Crystal & Symmetry & Theory & Result \\
\hline
ordered K0.5Na0.5IO3 & R3 & at 0 K, r²SCAN & largest component of the clamped Pockels tensor 12.34 pm/V; largest n³r at constant strain 69.2 pm/V; best-direction ratio of clamped n³r to the dielectric constant along the field 9.15 pm/V \\
half-Heusler lithium zinc phosphide & - & at 0 K, r²SCAN & largest component of the clamped Pockels tensor 4.39 pm/V; largest n³r at constant strain 114.0 pm/V; best-direction ratio of clamped n³r to the dielectric constant along the field 8.01 pm/V \\
Rb3(SeO4)F & P-43m & at 0 K, r²SCAN & largest component of the clamped Pockels tensor 2.37 pm/V; best-direction ratio of clamped n³r to the dielectric constant along the field 1.42 pm/V; largest n³r at constant strain 7.9 pm/V \\
orthorhombic potassium thioantimonate & - & at 0 K, r²SCAN+rVV10 & largest component of the clamped Pockels tensor 4.17 pm/V; largest n³r at constant strain 30.1 pm/V; best-direction ratio of clamped n³r to the dielectric constant along the field 4.23 pm/V \\